DFT results

At the vdW-DF3-opt2 level, Ti8Pb3Ge [Imm2, No. 44] (remark: doubtful: it includes the strain energy of another functional's geometry) shows an energy of mixing from Ti2Ge and Ti2Pb in the P63/mmc structure of 13.70 meV/atom.

According to AM05, Ti4PbGe [P-6m2, No. 187] (remark: doubtful: it includes the strain energy of another functional's geometry) has an energy of mixing from Ti2Ge and Ti2Pb in the P63/mmc structure of 54.26 meV/atom.